formula	space group	case	method	remark	density of states within about 0.2 eV of the Fermi level [states/eV per atom]
SrNiGeN	P4/nmm	(100) surface plane, film thickness 5.6 Å	HSE06	doubtful	0.315